Calculations on As4CaLa2Y (P2/m) with r2SCAN+rVV10 yield a number of 4p electrons per arsenic atom in filled states of 4.1 and a band center ε_4p − EF of occupied As states of -1.20 eV.